Computed values

With transition-state theory on optB88-vdW//r2SCAN+rVV10, we obtain for the reaction [C2H3O2]* + RuCp2 → C5H5* + [C2H3O2]Ru(C5H5) (RuCp2 = bis(cyclopentadienyl)ruthenium) at a full inhibitor layer of acetic acid (bound by AcOH + OH* → C2H3O2* + H2O; 3.4 per nm²) on amorphous SiO2 with 4.1 OH per nm² (1.45 nm² cell, gas at 10 Pa) (remark: not checked against measurements; from a constrained structure, not a true saddle; one patch of a glass that a learned potential made; the slab has a lower form; with estimated vibrations) a log10 of the rate constant of the reaction from the adsorbed state in s⁻¹ (250 °C) of -24.0.

With transition-state theory on rev-vdW-DF2//r2SCAN+rVV10, we obtain for the reaction [C2H3O2]* + MoO2Cl2 → Cl* + [C2H3O2]MoO2Cl at a full inhibitor layer of acetic acid (bound by AcOH + NH2* → C2H3O2* + NH3; 4.3 per nm²), less one molecule per cell, on amorphous Si3N4 with 4.3 NH2 and 4.3 NH per nm² (1.16 nm² cell, gas at 10 Pa) (remark: not checked against measurements; from a constrained structure, not a true saddle; its edge-sharing tetrahedra may be unusually reactive; one patch of a glass that a learned potential made; the slab has a lower form; with estimated vibrations) a log10 of the rate constant of the reaction from the adsorbed state in s⁻¹ (400 °C) of -0.5.

With transition-state theory on HSE06-D3(BJ)//r2SCAN+rVV10, we obtain for the reaction Ru(tmm)(CO)3 → Ru(tmm)(CO)2* + CO (Ru(tmm)(CO)3 = tricarbonyl(trimethylenemethane)ruthenium) at a full inhibitor layer of bis(dimethylamino)dimethylsilane (bound by SiMe2(NMe2)2 + H* → SiC4H12N* + C2H7N; 2.0 per nm²), less one molecule per cell, on amorphous TiO2 with 4.1 OH per nm² (1.46 nm² cell, gas at 10 Pa) (remark: not checked against measurements; one patch of a glass that a learned potential made; with estimated vibrations) a log10 of the rate constant of the reaction from the adsorbed state in s⁻¹ (250 °C) of -3.9.

With transition-state theory on rev-vdW-DF2//r2SCAN+rVV10, we obtain for the reaction HfCp(NMe2)3 → Hf(C5H5)(NMe2)2* + NMe2* (HfCp(NMe2)3 = (cyclopentadienyl)tris(dimethylamido)hafnium) at a full inhibitor layer of butylphosphonic acid (bound by BuPO3H2 → PC4H10O3* + ½ H2; 5.4 per nm²) on clean (110) facet of W (10 Pa gas pressure, 1.48 nm² cell) (remark: not checked against measurements; a surface atom is drawn up, over an unknown barrier; from a constrained structure, not a true saddle; with estimated vibrations) a log10 of the rate constant of the reaction from the adsorbed state in s⁻¹ (250 °C) of -86.3.

With transition-state theory on rev-vdW-DF2//r2SCAN+rVV10, we obtain for the reaction Hthd → thd* + H* (by O-H scission; Hthd = 2,2,6,6-tetramethyl-3,5-heptanedione (enol)) on amorphous HfO2 with 6.7 OH per nm² (2.39 nm² cell, gas at 10 Pa) (remark: this method missed its lab check on sticking probabilities; a lower path may exist; an unconfirmed saddle; one patch of a glass that a learned potential made; other bonds change too; with estimated vibrations) a log10 of the rate constant of the reaction from the adsorbed state in s⁻¹ (250 °C) of 12.8.

Calculations on the reaction Hf(NEtMe)4 → Hf(NEtMe)3* + NEtMe* (Hf(NEtMe)4 = tetrakis(ethylmethylamido)hafnium) at a full inhibitor layer of acetylacetone (enol) (bound by Hacac → C5H7O2* + ½ H2; 2.7 per nm²), less one molecule per cell, on clean (111) facet of Cu (10 Pa gas pressure, 1.48 nm² cell) with transition-state theory on rev-vdW-DF2//r2SCAN+rVV10 (remark: not checked against measurements; an unconfirmed saddle; the inhibitors move aside, over an unknown barrier; with estimated vibrations) yield a log10 of the rate constant of the reaction from the adsorbed state in s⁻¹ (250 °C) of -2.7.

With transition-state theory on optB88-vdW//r2SCAN+rVV10, we obtain for the reaction [C6H17N2Si]* + Ru(dmbd)(CO)3 → [C6H17N2Si]Ru(dmbd)(CO)2* + CO (Ru(dmbd)(CO)3 = tricarbonyl(2,3-dimethylbutadiene)ruthenium) at a full inhibitor layer of bis(dimethylamino)dimethylsilane (bound by SiMe2(NMe2)2 → SiC6H17N2* + ½ H2; 1.9 per nm²) on clean (0001) facet of Ru (10 Pa gas pressure, 1.57 nm² cell) (remark: not checked against measurements; an unconfirmed saddle; with estimated vibrations) a log10 of the rate constant of the reaction from the adsorbed state in s⁻¹ (250 °C) of -2.9.

With transition-state theory on rev-vdW-DF2//r2SCAN+rVV10, we obtain for the reaction Ta(NMe2)5 → Ta(NMe2)4* + NMe2* (Ta(NMe2)5 = pentakis(dimethylamido)tantalum) on amorphous Al2O3 with 7.2 OH per nm² (1.11 nm² cell, gas at 10 Pa) (remark: this method missed its lab check on sticking probabilities; a higher saddle may lie on the way; a lower path may exist; crowded by its periodic images; includes a rearrangement of the surface; one patch of a glass that a learned potential made; other bonds change too; the slab has a lower form; with estimated vibrations) a log10 of the rate constant of the reaction from the adsorbed state in s⁻¹ (250 °C) of -10.6.

Calculations on the reaction HfCl4 → HfCl3* + Cl* at a full inhibitor layer of butanethiol (bound by BuSH + OH* → C4H9S* + H2O; 5.6 per nm²) on Cu2O(100) with bridging OH at an areal density of 5.6/nm², standing in for copper's native oxide (10 Pa gas pressure, 1.43 nm² cell) with transition-state theory on rev-vdW-DF2//r2SCAN+rVV10 (remark: not checked against measurements; from a constrained structure, not a true saddle; with estimated vibrations) yield a log10 of the rate constant of the reaction from the adsorbed state in s⁻¹ (250 °C) of -26.5.